- trigonal AuMgLi (space group No. 156): r2SCAN net magnetization 0.0 μ_B/atom
- KCu2VSe4 (space group Ama2): r2SCANh net magnetization 0.0 μ_B/atom
- hexagonal Ir₁₂Sc₂Ge₇ (space group No. 174): r2SCAN net magnetization 0.0 μ_B/atom
- monoclinic Nb₃Te₂ (space group No. 12): r2SCAN+rVV10 net magnetization 0.0 μ_B/atom